We ran HSE06 on K3BiO4 (space group P2/c) and found that its calculated energy band gap is 2.5 eV.

When MnCu7Al2Si2 (space group P2/c) is calculated with r²SCAN, the maximum local moment m_max is 3.74 μB, the magnetic polarization J is 0.00 T, the spin polarization ratio at the Fermi energy (absolute value) is 0.00 % and the E(lowest non-FM order) − E(FM) is -180 meV per magnetic atom.

We ran r²SCAN+U on ErMnO3 (space group Pnma) (remark: 4f moments left out) and found that its maximum local moment m_max is 3.34 μB, its magnetic polarization J is 0.84 T and its E(lowest non-FM order) − E(FM) is 4 meV per magnetic atom.

When Nb3Ru (space group Pm-3n) is calculated with r²SCAN, the average volume per atom is 17 Å^3/atom.

We ran r²SCAN on Pt8ReO4(PO4)(SO4)6 (space group P-4) and found that its average volume per atom is 14 Å^3/atom.

We ran HSE06 on ZnNi4O8 (space group R-3m) and found that its net spin moment is 0.0 Bohr magnetons per atom.

When Ni2Cu3Bi3 (space group Cmcm) is calculated with r²SCAN+rVV10, the net spin moment is 0.0 Bohr magnetons per atom.

We ran r²SCAN+rVV10 on CrMnAsF (space group P42/nmc) and found that its maximum local moment m_max is 3.96 μB, its magnetic polarization J is 0.00 T, its spin polarization ratio at the Fermi energy (absolute value) is 0.00 % and its E(lowest non-FM order) − E(FM) is -221 meV per magnetic atom.

When RuWO4 (space group P-421m) is calculated with r²SCAN+rVV10, the density is 8.98 g/cm³ and the E_coh per atom is 6.22 eV atom⁻¹.

When BaZnSb2O5 (space group P-1) is calculated with r²SCAN, the calculated lowest direct bandgap is 3.33 eV.

We ran r²SCAN+U on the (0001) surface plane of AlCr7O12 (space group R-3) and found that its surface energy σ is 1.6 J/m².

We ran r²SCAN+U on Li8Mn3Si4O15 (space group Cm) and found that its maximum local moment m_max is 3.88 μB, its magnetic polarization J is 0.00 T and its E(lowest non-FM order) − E(FM) is -182 meV per magnetic atom.

We ran r²SCAN on ZrTi3Mn4Fe4 (space group R3m) and found that its density is 6.66 g/cm³, its E_coh per atom is 4.42 eV atom⁻¹ and its density of states at the Fermi energy is 0.585 per eV per atom.

When Al2Hf3N5 (space group P3m1) is calculated with r²SCAN, the formation enthalpy is -1.8 eV atom⁻¹.

We ran r²SCAN on CaSn2Se4F2 (space group P-3m1) and found that its density is 4.35 g/cm³, its signed distance to the hull of all other phases (positive above) is 91 meV/atom and its E_coh per atom is 3.88 eV atom⁻¹.

We ran r²SCAN on Cr2Mn2Al (space group R-3m) and found that its formation enthalpy is -0.1 eV atom⁻¹.

When Ti6Ge (space group P-6m2) is calculated with r²SCAN, the average volume per atom is 16 Å^3/atom.

When AgCo2O4 (space group P2/c) is calculated with HSE06, the formation enthalpy is -0.9 eV atom⁻¹.

When the (001) surface plane of AgAuNb4Br4F24 (space group P-1) is calculated with r²SCAN+rVV10, the surface energy σ is 0.1 J/m².

We ran r²SCAN+U on NaFe2SbO6 (space group Pbcm) and found that its bulk modulus B is 150 GPa.

When Mg2P2O6·10H2O (space group Cm) is calculated with r²SCAN+rVV10, the net spin moment is 0.0 Bohr magnetons per atom.

We ran diffusion Monte Carlo on cohesion (with LDA's fixed nodes) on Cs7(CN)Br6 (space group R3) and found that its cohesive energy E_coh from diffusion quantum Monte Carlo is 3.52 eV atom⁻¹.

We ran r²SCAN+rVV10 on GeV2Se5 (space group P21/m) (remark: the magnetic order is undecided) and found that its maximum local moment m_max is 1.47 μB, its magnetic polarization J is 0.17 T, its spin polarization ratio at the Fermi energy (absolute value) is 64 % and its E(lowest non-FM order) − E(FM) is 0.0 meV per magnetic atom.

When Fe3Sc5O12 (space group P-6m2) is calculated with r²SCAN, the average volume per atom is 11 Å^3/atom.